Calculated properties

1. orthorhombic Mo2SSe3 (space group Pmn2_1), sheet, N = 2 layers: PBE+D3(BJ) (remark: doubtful) electron affinity (EA) 4.35 eV
2. tetragonal AlF4K (space group I-4m2), (100) surface plane, 18.3 Å thin film: DFT (PBEsol) theoretical Eg 6.25 eV
3. S4Se2Zr3, neutral V_Zr (site 2 of 2) in a sheet, 27-atom supercell, referenced to the pure elements: DFT (PBEsol) (remark: doubtful) defect formation enthalpy ΔHf 8.60 eV
4. β-Ga2O3 (space group C2/m), (100) surface plane, 6.0 Å thin film: revPBE theoretical Eg 2.34 eV; vs experimental value: bulk Ga2O3 (β, C2/m): optical gap = 4.7 eV (single crystal, (100) face, UV transmission)